Calculated properties

Formula; Space group; Method; Result
Na2NiH4; I4/mmm; r²SCAN; "weighted surface energy of the Wulff shape 0.25 J/m²; relative area of the most exposed facet family in the Wulff construction 100 %; equilibrium crystal shape (ECS) flatness 1.14; elongation of the Wulff shape 1; sphericity of the equilibrium crystal shape 0.84; 5 nm particle formation energy -0.203 eV/atom"
Fe3Sn; Pm-3m; r²SCAN; "weighted surface energy of the Wulff shape 1.42 J/m²; equilibrium crystal shape (ECS) flatness 1; elongation of the Wulff shape 1; sphericity of the equilibrium crystal shape 0.92; 5 nm particle formation energy 0.254 eV/atom"
LaCu3; Cmcm; r²SCAN; "weighted surface energy of the Wulff shape 1.082 J/m²; relative area of the most exposed facet family in the Wulff construction 32 %; equilibrium crystal shape (ECS) flatness 1.11; elongation of the Wulff shape 1.08; sphericity of the equilibrium crystal shape 0.95; 5 nm particle formation energy 0.009 eV/atom"
Sc4SnS2; I4_1/amd; r2SCAN+rVV10; "weighted surface energy of the Wulff shape 1.186 J/m²; relative area of the most exposed facet family in the Wulff construction 22 %; equilibrium crystal shape (ECS) flatness 1; elongation of the Wulff shape 1.05; sphericity of the equilibrium crystal shape 0.97; 5 nm particle formation energy -1.184 eV/atom"
Pd5AgSi; P4/mmm; r2SCAN+rVV10; "weighted surface energy of the Wulff shape 1.787 J/m²; relative area of the most exposed facet family in the Wulff construction 30 %; equilibrium crystal shape (ECS) flatness 1.07; elongation of the Wulff shape 1; sphericity of the equilibrium crystal shape 0.97; 5 nm particle formation energy -0.137 eV/atom"
Ca4Cd3Pb; Im-3m; r2SCAN+rVV10; "weighted surface energy of the Wulff shape 0.857 J/m²; relative area of the most exposed facet family in the Wulff construction 58 %; equilibrium crystal shape (ECS) flatness 1; elongation of the Wulff shape 1; sphericity of the equilibrium crystal shape 0.95; 5 nm particle formation energy -0.301 eV/atom"
Hf2TiC2; Fddd; r2SCAN+rVV10; "weighted surface energy of the Wulff shape 2.42 J/m²; relative area of the most exposed facet family in the Wulff construction 55 %; equilibrium crystal shape (ECS) flatness 1.005; elongation of the Wulff shape 1.01; 5 nm particle formation energy -0.624 eV/atom"
Hf5Ge3; P6_3/mcm; GGA-PBEsol; "weighted surface energy of the Wulff shape 2.037 J/m²; relative area of the most exposed facet family in the Wulff construction 33 %; equilibrium crystal shape (ECS) flatness 1.1; elongation of the Wulff shape 1; sphericity of the equilibrium crystal shape 0.96; 5 nm particle formation energy -0.454 eV/atom"